DFT results

HF-induced Ge-Ge bond breaking in GeH$_{2}$F-GeH$_{3}$ (a germanium cluster model) in water, 3 additional explicit H₂O, etchant at 1 mol L⁻¹, associative reaction path / LC-ωPBE-D3(BJ)/SMD//B3LYP-D4 (remark: this method missed its lab check; in ωB97M-V/SMD it lies below a neighboring minimum, so is no barrier from that side) / ΔG‡(TS1) relative to separated reactants (Ge–F formation + 2 H transfers, 25 °C) 40.7 kJ/mol